r2SCAN ΔSCF on r2SCAN+rVV10 geometries run on amorphous SiO2 with 4.1 OH per nm², C atom (in C6H20AlN3; bonded to 3 H and N; C-N 1.45 Å; one of 2 alike) of reacted Al(NMe2)3 (turned into C6H20AlN3 (with H2 from the slab, on O)), coverage 0.69 per nm² (remark: its lab check passed, but had no case like this; one small patch, and a learned potential made the glass; the surface is metastable, as it has a lower form; other products may be lower) finished: BE(C 1s) relative to E_vac of the surface prior to adsorption (single-line experimental calibration) = 291.08 eV
HISS run on substitutional Cl at the O site in low-density amorphous InGaZnO4 (ρ = 5.24 g/cm³), on a fourfold-coordinated O site with Ga (1.86, 1.90 Å) and Zn (2.03, 2.27 Å) neighbors in the defect-free host (remark: a learned potential made the glass; not checked against measurements; one site in one model) finished: reaction energy for filling the oxygen vacancy with ½Cl2 (charge state 0 → +1, Fermi level at the CBM, negative if favorable) = -2.06 eV, reaction energy for filling the oxygen vacancy with ½Cl2 (charge state +2 → +1, Fermi level at the CBM, negative if favorable) = -2.11 eV